Calculated properties

| Formula | Case | Method | Remark | Height of the middle anion above the metals' mean at s = 2.82 Å [Å] | Height of the middle anion above the metals' mean at s = 3.26 Å [Å] | Height of the middle anion above the metals' mean at s = 3.61 Å [Å] | Height of the middle anion above the metals' mean at s = 4 Å [Å] | Height of the middle anion above the metals' mean at s = 4.42 Å [Å] | Height of the middle anion above the metals' mean at s = 4.93 Å [Å] |
|---|---|---|---|---|---|---|---|---|---|
| an α-In2Se3-type monolayer of In2S3 | at -2% biaxial strain, uniform polarization reversal at fixed lattice, starting with the fourfold metal below and sixfold above, s is the path length over all atoms | r²SCAN+rVV10 | not checked against measurements | 0.00 | -0.06 | -0.14 | -0.23 | -0.30 | -0.35 |